First-principles data

| Formula | Symmetry | System | Theory | Result |
|---|---|---|---|---|
| CaMg2Sc2O6 | #63 | - | r2SCAN | volumetric mass density 3.77 g/cc; energy above the convex hull of competing phases 24 meV atom⁻¹; atomization energy per atom 6.19 eV per atom |
| Cu2NiO4 | C2/c | neutral O vacancy | r2SCAN | net magnetic moment of the vacancy supercell relative to the pristine supercell 0.00 μ_B |
| τ-Co23B6 (111) | - | - | the study of adsorption in BEEF-vdW (on RPBE's structures) | BEEF-vdW ensemble uncertainty in the O adsorption energy 0.20 eV |
| DyCu4Al | #187 | - | r2SCAN | enthalpy of formation -0.27 eV per atom |